| Compound | Symmetry | System | Method | Remark | Formation energy [eV per atom] | expt. |
|---|---|---|---|---|---|---|
| trigonal BrPTi | P3m1, No. 156 | - | r2SCAN+D3(BJ)-ATM | - | -1.04 | - |
| BaMg2 | P63/mmc | - | DFT-LDA | - | -0.11 | formation enthalpy = -6.4 kJ/mol (Laves phase) |
| trigonal K$_2$NaNb$_3$S$_9$ | P3m1, No. 156 | - | DFT-LDA | doubtful: it includes the strain energy of another functional's geometry | -1.04 | - |
| ZrSnS2Se2 | P2/m | sheet, 1 layer | PBE+D3(BJ) | - | -0.83 | - |